| crystal | space group | case | functional | result |
|---|---|---|---|---|
| Ca3Mn2O7 | Cmc21 | - | DFT (r2SCAN) | G-modulus 86 GPa; modulus of elasticity in tension 221 GPa |
| Zr3Cu4Si6 | I4/mmm | - | DFT (r2SCAN) | D_calc 5.95 g/cm^3; ΔE vs. competing phases -1 meV/atom; atomization energy per atom 5.20 eV atom⁻¹; D(E_F) 0.21 per eV per atom |
| MgF2 | Pa-3 | Tl on Mg's site | r2SCAN, against HSE06's band edges | donor energy level below the bottom of the conduction band 4.52 eV; acceptor energy level E_A measured from the top of the valence band 5.29 eV; deepest defect level measured from the nearest band edge 4.52 eV; peak emission energy E_em of the defect 3.04 eV; classical barrier for nonradiative carrier capture 1.25 eV |
| BaPd5 | P6/mmm | - | DFT (r2SCAN) | net magnetic moment μ 0.00 μB/atom |
| rhombohedral C1 N3 Zr4 (01-18) surface | No. 166 | - | DFT (r2SCAN) | DFT-r2SCAN adsorption energy of atomic hydrogen -0.30 eV; DFT-r2SCAN adsorption energy of atomic nitrogen -0.45 eV; r2SCAN adsorption energy of H relative to that of N 0.15 eV |
| monoclinic La4 N4 Zr1 | No. 12 | - | DFT (r2SCAN) | D_calc 6.91 g/cm^3; ΔE vs. competing phases 57 meV/atom; atomization energy per atom 5.93 eV atom⁻¹; D(E_F) 0.35 per eV per atom |
| orthorhombic calcium zirconate | No. 62 | - | DFT (r2SCAN) | net magnetic moment μ 0.00 μB/atom |
| orthorhombic Co5 Fe1 | No. 65 | - | r2SCAN+rVV10 | D_calc 8.92 g/cm^3; ΔE vs. competing phases 59 meV/atom; atomization energy per atom 4.99 eV atom⁻¹; D(E_F) 0.58 per eV per atom |
| Cd3Zn2Se4S | Imm2 | - | r2SCAN+rVV10 | computed band gap 1.33 eV |
| monoclinic Co2 Sn3 | No. 15 | - | DFT (r2SCAN) | bulk modulus B 91 GPa |
| orthorhombic Cu1 Ni1 S3 Sb1 (001) surface | No. 19 | no spin | DFT (r2SCAN) | E_surf 0.32 J m⁻² |
| hexagonal Al1 Mg14 Zn1 | No. 187 | - | DFT (r2SCAN) | ΔE_f 0.01 eV atom⁻¹ |